DFT results

formula & theory & shortest distance across [Å] & interface dipole [eV] \\
\hline
P2₁/c MoO₂(101̄)/I4/mmm Bi₂O₂Te(112) & r²SCAN+rVV10 & 2.20 & 0.920 \\
Im3̄m Ta(100)/Fm3̄m CaS(100), lattice match 2 & r²SCAN+rVV10 & 2.59 & 2.13 \\